Simulation summary

gallium mononitride, complex of manganese replacing gallium and cadmium replacing gallium, charge 0, spin 3/2, about Cs symmetry, nucleus: Ga with 4 N at 1.94 to 1.97 Å, 3.17 Å from the atom with the most spin, mean of 2 alike by HSE06 (remark: the isotropic part lacks core polarization) -> smallest-magnitude principal value of the ⁶⁹Ga hyperfine tensor 12.2 MHz, middle principal value of A(⁶⁹Ga) by magnitude 12.7 MHz, ⁶⁹Ga A-tensor eigenvalue of largest magnitude 14.7 MHz